* Ga₄CaO₇ (space group C2/c), neutral Ga-site vacancy (V_Ga) (site 2 of 2), periodic cell with 24 atoms: r²SCAN total magnetic moment per cell 3 μB, maximum site-projected spin moment 0.740 μB
* ordered KI₀.₂₅Cl₀.₇₅ (space group Pm-3m), neutral K-site vacancy (V_K) (next to 4 Cl and 2 I), periodic cell with 32 atoms: PBEsol total magnetic moment per cell 0.999 μB, maximum site-projected spin moment 0.280 μB
* GaIn₅N₄As₂ (space group P31m), As-site Si (Si_As), 1 of 6 replaced: PBEsol+D3 (remark: doubtful) total magnetic moment per cell 0.246 μB, maximum site-projected spin moment 0.066 μB
* Ta₂Zn₃O₈ (space group C2/c), neutral Ta antisite on the Zn site (Ta_Zn) (site 1 of 2), periodic cell with 26 atoms: PBEsol (remark: doubtful: the moment doesn't fit the electron count, so bands are partly filled on this k-mesh) total magnetic moment per cell 0.545 μB, maximum site-projected spin moment 0.195 μB
* ordered Hf₀.₅Ti₀.₅O₂ (space group Pmc2₁), Ti-site Nb (Nb_Ti), 1 of 4 replaced: vdW-DF (remark: doubtful: the moment doesn't fit the electron count, so bands are partly filled on this k-mesh) total magnetic moment per cell 0.563 μB, maximum site-projected spin moment 0.151 μB
* YGa₆InN₈ (space group P-42m), Ga-site Co (Co_Ga) (site 1 of 3), 1 of 12 replaced: PBE (remark: doubtful) total magnetic moment per cell 4 μB
* NbTaY₂O₈ (space group C2), neutral Nb interstitial (Nbᵢ), periodic cell with 24 atoms: mBJ total magnetic moment per cell 1 μB, maximum site-projected spin moment 0.366 μB
* ordered In₀.₂Al₀.₈Sb (space group Cm), neutral Al-site vacancy (V_Al) (site 4 of 4), periodic cell with 30 atoms: PBEsol (remark: doubtful) total magnetic moment per cell 0.026 μB, maximum site-projected spin moment 0.002 μB
* Tl₂O, neutral Tl-site vacancy (V_Tl) in a sheet, periodic cell with 36 atoms: r²SCAN (remark: doubtful) total magnetic moment per cell 0.000 μB, maximum site-projected spin moment 0.000 μB
* HfSi₅C₆ (space group Pm), C-site B (B_C) (site 2 of 6), 1 of 12 replaced: r²SCAN (remark: doubtful) total magnetic moment per cell 0.343 μB, maximum site-projected spin moment 0.066 μB
* 2H-MoS₂, Mo-site Bi (Bi_Mo), +1% (0001) epitaxial strain, dopant fraction 1/8: PBE+D3(BJ) (remark: doubtful) total magnetic moment per cell 0.999 μB
* MgBa₂B₆O₁₂ (space group R-3), Ba-site K (K_Ba), 1 of 4 replaced: WC (remark: doubtful: the moment doesn't fit the electron count, so bands are partly filled on this k-mesh) total magnetic moment per cell 0.838 μB, maximum site-projected spin moment 0.150 μB